First-principles data

Task: estimate the DFT (r2SCAN) result for a dilute Ta impurity in CsCl-type NiAl (remark: it replaces Al; with a chemical potential of -1.14 eV for the replaced atom).
Answer: enthalpy of solution from the pure element 0.13 eV

Q: What does DFT (r2SCAN) give for a dilute S impurity in Cu3Ti-type Cu3Sn (remark: it replaces Sn; with a chemical potential of 0.0 eV for the replaced atom)?
A: The enthalpy of solution from the pure element is 0.67 eV.

Q: What does DFT (r2SCAN) give for a dilute Zn solute in Y2RhSi2 in C2/m (remark: it replaces Si; with a chemical potential of -1.41 eV for the replaced atom)?
A: The enthalpy of solution from the pure element is -0.25 eV.

Q: What does DFT (r2SCAN) give for a dilute Ga solute in YB6 in Pm-3m (remark: it replaces Y; with a chemical potential of -3.23 eV for the replaced atom)?
A: The enthalpy of solution from the pure element is 0.66 eV.